DFT results

Hf2Zr2FeNiAs2 (Pm) / PET-OMat-S (machine-learned potential) / excess enthalpy over a mechanical mixture of Pm Zr$_4$FeNiAs$_2$ and Pm Hf$_4$FeNiAs$_2$: 3.668 meV per atom
HfZr7Fe2Ni2As4 (Cm) / HSE06 hybrid DFT (remark: doubtful: it includes the strain energy of another functional's geometry) / excess enthalpy over a mechanical mixture of Pm Zr$_4$FeNiAs$_2$ and Pm Hf$_4$FeNiAs$_2$: -3.655 meV per atom
Hf7ZrFe2Ni2As4 (Cm) / HSE06 hybrid DFT (remark: doubtful: it includes the strain energy of another functional's geometry) / excess enthalpy over a mechanical mixture of Pm Zr$_4$FeNiAs$_2$ and Pm Hf$_4$FeNiAs$_2$: 3.307 meV per atom